First-principles data

When Na2PbF4 (space group Fd-3m) is calculated with r2SCAN, the average QTAIM atomic volume of Na is 8.1 Å3, the average QTAIM atomic volume of Pb is 26.3 Å3 and the average QTAIM atomic volume of F is 17.7 Å3.
When Hf3Mn2Fe (space group P4/mmm) is calculated with r2SCAN, the average QTAIM atomic volume of Hf is 15.5 Å3, the average QTAIM atomic volume of Mn is 17.9 Å3 and the average QTAIM atomic volume of Fe is 17.3 Å3.